Computed values

Crystal	Symmetry	System	Functional	Volume [Å³/atom]
V2O2Se	I41md	at 3 GPa	DFT (PBEsol)	13.3